Calculated properties

compound & space group & system & method & result \\
\hline
(10-10) β-CNb$_{2}$ surface & - & 20.2 Å thick & rev-vdW-DF2 & vacuum work function 3.93 eV \\
CaBiSbO4 & Cm & - & SevenNet-l3i5 (machine-learned potential) & volume 17.4 Å³ per atom \\